First-principles data

At the transition-state theory on rev-vdW-DF2//r2SCAN+rVV10 level, the reaction [C4H7O]* + Mo(cht)(CO)3 → [C4H7O]Mo(cht)(CO)2* + CO (Mo(cht)(CO)3 = tricarbonyl(cycloheptatriene)molybdenum) at a full inhibitor layer of butanal (bound by butanal → C4H7O* + ½ H2; 5.9 per nm²) on clean (110) surface of molybdenum (1.54 nm² cell, gas at 10 Pa) (remark: not checked against measurements; from a constrained structure, not a true saddle; with estimated vibrations) shows an activation energy for reaction out of the adsorbed state from the Arrhenius equation at 250 °C of 3.96 eV, a log10 of the first-order rate constant for reaction of the adsorbed species, in s⁻¹, at 250 °C of -28.5 and a log10 of the reaction probability at 250 °C of -43.0.
At the transition-state theory on r2SCAN+rVV10 level, the reaction Hf(NMe2)4 → C8H23HfN4* + H* (by C-H scission; Hf(NMe2)4 = tetrakis(dimethylamido)hafnium) at a full inhibitor layer of thiophene (bound by thiophene → C4H3S* + ½ H2; 4.7 per nm²) on bare Cu(111) (1.48 nm² cell, gas at 10 Pa) (remark: not checked against measurements; an unconfirmed saddle; the inhibitors move aside, over an unknown barrier; with estimated vibrations) shows an activation energy for reaction out of the adsorbed state from the Arrhenius equation at 250 °C of 1.87 eV, a log10 of the pre-exponential factor for the reaction from the adsorbed state in s⁻¹ at 250 °C of 9.9, a log10 of the first-order rate constant for reaction of the adsorbed species, in s⁻¹, at 250 °C of -8.1 and a log10 of the reaction probability at 250 °C of -22.4.
According to transition-state theory on optB88-vdW//r2SCAN+rVV10, the reaction H2 → H* + H* on clean (110)-oriented RuO$_{2}$ surface (1.18 nm² cell, gas at 10 Pa) (remark: r2SCAN+rVV10 missed its lab check on barriers; its electronic state is in doubt; r2SCAN+rVV10's magnetism here may be an artefact) has an activation energy for reaction out of the adsorbed state from the Arrhenius equation at 250 °C of 0.32 eV, a log10 of the first-order rate constant for reaction of the adsorbed species, in s⁻¹, at 250 °C of 9.4, a log k$_{b}$ (base 10, backward reaction, s⁻¹) at 250 °C of 6.0 and a log10 of the site-normalized forward reaction rate in s⁻¹ at 250 °C, treating the reaction as irreversible of 3.1.
According to transition-state theory on HSE06-D3(BJ)//r2SCAN+rVV10, the reaction Hf(NMe2)4 → HfC8H24N4(H)* (in which the surface's O-H bond parts, with what it took from the surface in brackets; Hf(NMe2)4 = tetrakis(dimethylamido)hafnium) at a full inhibitor layer of trichloro(propyl)silane (bound by Si(nPr)Cl3 + H* → SiC3H7Cl2* + HCl; 2.5 per nm²) on amorphous HfO2 with 6.7 OH per nm² (1.19 nm² cell, gas at 10 Pa) (remark: not checked against measurements; one patch of a glass that a learned potential made; with estimated vibrations) has an activation energy for reaction out of the adsorbed state from the Arrhenius equation at 250 °C of 0.54 eV, a log10 of the first-order rate constant for reaction of the adsorbed species, in s⁻¹, at 250 °C of 4.3 and a log10 of the site-normalized forward reaction rate in s⁻¹ at 250 °C, treating the reaction as irreversible of -3.9.
At the transition-state theory on rev-vdW-DF2//r2SCAN+rVV10 level, the reaction RuCpEt(CO)2 → C9H9O2Ru* + H* (by C-H scission; RuCpEt(CO)2 = dicarbonyl(cyclopentadienyl)(ethyl)ruthenium) at a full inhibitor layer of bis(dimethylamino)dimethylsilane (bound by SiMe2(NMe2)2 → SiC6H17N2* + ½ H2; 1.9 per nm²) on clean (0001) surface of ruthenium (1.57 nm² cell, gas at 10 Pa) (remark: not checked against measurements; an unconfirmed saddle; the inhibitors move aside, over an unknown barrier; with estimated vibrations) shows an activation energy for reaction out of the adsorbed state from the Arrhenius equation at 250 °C of 0.97 eV, a log10 of the first-order rate constant for reaction of the adsorbed species, in s⁻¹, at 250 °C of 1.6, a log k$_{b}$ (base 10, backward reaction, s⁻¹) at 250 °C of 5.4 and a log10 of the reaction probability at 250 °C of -12.3.
According to transition-state theory on rev-vdW-DF2//r2SCAN+rVV10, the reaction O-H* + HfI4 → O-HfI3* + HI at a full inhibitor layer of acetic acid (bound by AcOH + OH* → C2H3O2* + H2O; 3.4 per nm²) on amorphous SiO2 with 4.1 OH per nm² (1.45 nm² cell, gas at 10 Pa) (remark: not checked against measurements; a higher saddle may lie on the way; an unconfirmed saddle; one patch of a glass that a learned potential made; the slab has a lower form; with estimated vibrations) has an activation energy for reaction out of the adsorbed state from the Arrhenius equation at 250 °C of 0.85 eV, a log10 of the first-order rate constant for reaction of the adsorbed species, in s⁻¹, at 250 °C of 4.9, a log k$_{b}$ (base 10, backward reaction, s⁻¹) at 250 °C of 8.5 and a log10 of the reaction probability at 250 °C of -1.6.
According to transition-state theory on HSE06-D3(BJ)//r2SCAN+rVV10, the reaction OH* + PhCOOH → C7H5O2* + H2O (PhCOOH = benzoic acid) on amorphous Al2O3 with 7.2 OH per nm² (1.11 nm² cell, gas at 10 Pa) (remark: r2SCAN+rVV10 missed its lab check on sticking probabilities; a lower path may exist; an unconfirmed saddle; includes a surface proton's move; one patch of a glass that a learned potential made; the slab has a lower form; with estimated vibrations) has an activation energy for reaction out of the adsorbed state from the Arrhenius equation at 250 °C of 0.47 eV and a log10 of the first-order rate constant for reaction of the adsorbed species, in s⁻¹, at 250 °C of 9.1.
According to transition-state theory on rev-vdW-DF2//r2SCAN+rVV10, the reaction Ru(EtCp)2 → C14H17Ru* + H* (by C-H scission; Ru(EtCp)2 = bis(ethylcyclopentadienyl)ruthenium) at a full inhibitor layer of trimethoxy(propyl)silane (bound by Si(nPr)(OMe)3 → SiC5H13O2* + CH2O* + ½ H2; 2.0 per nm²) on clean (110) surface of tungsten (1.48 nm² cell, gas at 10 Pa) (remark: not checked against measurements; the inhibitors move aside, over an unknown barrier; with estimated vibrations) has an activation energy for reaction out of the adsorbed state from the Arrhenius equation at 250 °C of 1.10 eV, a log10 of the first-order rate constant for reaction of the adsorbed species, in s⁻¹, at 250 °C of 2.0, a log k$_{b}$ (base 10, backward reaction, s⁻¹) at 250 °C of 3.4 and a log10 of the reaction probability at 250 °C of -8.4.